Computed values

Calculations on Nb_Bi in triclinic BiNbO4 (2i site at (0.22, 0.17, 0.13)) with r2SCAN with HSE06 band edges yield a double donor level (2+/+) above E_v of 3.24 eV, a double donor level (2+/+) below E_c of 0.60 eV, a donor level (+/0) above E_v of 3.26 eV, a donor level (+/0) below E_c of 0.59 eV, an acceptor level (0/-) above E_v of 3.69 eV and an acceptor level (0/-) below E_c of 0.15 eV.
With HSE, we obtain for Sb_i in Ga2SbAs (space group I-42d) a transition level (+/-) above E_v of 0.72 eV and a transition level (+/-) below E_c of 0.35 eV.
With HSE, we obtain for Va_Te in CuGa3As2Te2 (space group P-4m2) a transition level (0/2-) above E_v of 0.51 eV and a transition level (0/2-) below E_c of 0.42 eV.
With DD-RSH-CAM, we obtain for Va_Se in chalcopyrite CuBSe2 (space group I-42d) (remark: further charges may be stable) a transition level (2+/0) above E_v of 0.53 eV, a transition level (2+/0) below E_c of 2.12 eV, an acceptor level (0/-) above E_v of 1.11 eV, an acceptor level (0/-) below E_c of 1.55 eV, a double acceptor level (-/2-) above E_v of 1.75 eV and a double acceptor level (-/2-) below E_c of 0.91 eV.
Calculations on the Va_Ge–Va_Ge pair in diamond-cubic Ge with HSE yield an acceptor level (0/-) above E_v of 0.12 eV, an acceptor level (0/-) below E_c of 0.63 eV, a double acceptor level (-/2-) above E_v of 0.30 eV and a double acceptor level (-/2-) below E_c of 0.45 eV.
Calculations on Co_Si in glassy Si3N4 (site-averaged) with HSE (remark: this method failed its lab check in oxides; a learned potential made the glass) yield an acceptor level (0/-) above E_v of 0.62 eV, an acceptor level (0/-) below E_c of 3.59 eV, a double acceptor level (-/2-) above E_v of 1.73 eV, a double acceptor level (-/2-) below E_c of 2.48 eV, a triple acceptor level (2-/3-) above E_v of 4.03 eV and a triple acceptor level (2-/3-) below E_c of 0.18 eV.
Calculations on substitutional vanadium on the Hf site in Tl2HfSe3 (space group P2_1/m) with HSE (remark: further charges may be stable) yield a double acceptor level (-/2-) above E_v of 0.37 eV and a double acceptor level (-/2-) below E_c of 0.66 eV.
Calculations on F_S in Cu2CdSnSe2S2 (space group C2) with HSE (remark: further charges may be stable) yield a transition level (+/-) above E_v of 0.80 eV and a transition level (+/-) below E_c of 0.06 eV.
Calculations on O vacancy in HoTaO4 (space group C2/c) (site 8f at 0.24 0.47 0.21) with HSE (remark: 4f levels left out) yield a double acceptor level (-/2-) above E_v of 5.59 eV and a double acceptor level (-/2-) below E_c of 0.13 eV.
With r2SCAN with HSE06 band edges, we obtain for Al on C's site in Al4CO4 (space group Cmc21) (remark: further charges may be stable) a double donor level (2+/+) above E_v of 2.11 eV and a double donor level (2+/+) below E_c of 3.07 eV.
With DD-RSH-CAM, we obtain for K_In in ZnInGaO4 (space group R3m) (remark: further charges may be stable; this method failed its lab check on such levels) an acceptor level (0/-) above E_v of 2.14 eV and an acceptor level (0/-) below E_c of 2.33 eV.
Calculations on Va_O in BaGa2Si2O8 (space group C2/c) (8f (0.25, 0.12, 0.0)) with HSE (remark: further charges may be stable) yield a transition level (2+/0) above E_v of 3.09 eV and a transition level (2+/0) below E_c of 2.91 eV.
With HSE, we obtain for P_i in zinc-blende BP a donor level (+/0) above E_v of 0.57 eV, a donor level (+/0) below E_c of 1.39 eV, an acceptor level (0/-) above E_v of 1.15 eV and an acceptor level (0/-) below E_c of 0.81 eV.
With HSE, we obtain for B vacancy in Ca3SbBO3 (space group P63/mmc) a double acceptor level (-/2-) above E_v of 0.86 eV and a double acceptor level (-/2-) below E_c of 2.04 eV.
With r2SCAN with HSE06 band edges, we obtain for Va_O in NaPO3NH3 (space group P6_3) (remark: further charges may be stable) a double donor level (2+/+) above E_v of 2.20 eV and a double donor level (2+/+) below E_c of 4.87 eV.
Calculations on Ni_Sn in glassy tin-oxygen (33.3 at.% Sn and 66.7 at.% O) (site-averaged) with HSE (remark: this method failed its lab check; a learned potential made the glass) yield a double acceptor level (-/2-) above E_v of 1.65 eV and a double acceptor level (-/2-) below E_c of 0.65 eV.
Calculations on Ti_Ta in wolframite-type GaTaO4 (space group P2/c) with r2SCAN with HSE06 band edges (remark: further charges may be stable) yield a transition level (3+/0) above E_v of 0.81 eV and a transition level (3+/0) below E_c of 4.34 eV.
With r2SCAN with HSE06 band edges, we obtain for Cu_i in Li2O (space group Fm-3m) (remark: further charges may be stable) a double donor level (2+/+) above E_v of 1.18 eV.
Calculations on Mg on In's site in chalcopyrite CuInS2 (space group I-42d) with HSE yield an acceptor level (0/-) above E_v of 0.07 eV and an acceptor level (0/-) below E_c of 1.13 eV.
With HSE, we obtain for Lu_i in TlLuTe2 (space group R-3m) (remark: further charges may be stable) a triple donor level (3+/2+) above E_v of 0.05 eV, a triple donor level (3+/2+) below E_c of 0.91 eV, a double donor level (2+/+) above E_v of 0.31 eV, a double donor level (2+/+) below E_c of 0.65 eV, a donor level (+/0) above E_v of 0.95 eV and a donor level (+/0) below E_c of 0.01 eV.
Calculations on W_Ta in AlTaO4 (space group I4_1md) with HSE yield an acceptor level (0/-) above E_v of 3.71 eV and an acceptor level (0/-) below E_c of 0.56 eV.
With HSE, we obtain for Se_Al in glassy lanthanum-aluminum-oxygen (20 at.% La, 20 at.% Al and 60 at.% O) (site-averaged) (remark: this method failed its lab check; a learned potential made the glass) a donor level (+/0) above E_v of 3.34 eV and a donor level (+/0) below E_c of 1.93 eV.
Calculations on Cs vacancy in Cs2I4O11 (space group P21/c) (site 4e at 0.12 0.25 0.06) with r2SCAN with HSE06 band edges yield an acceptor level (0/-) above E_v of 0.98 eV and an acceptor level (0/-) below E_c of 3.35 eV.
With HSE, we obtain for N on O's site in CdO (space group Fm-3m) a donor level (+/0) above E_v of 0.63 eV and a donor level (+/0) below E_c of 0.27 eV.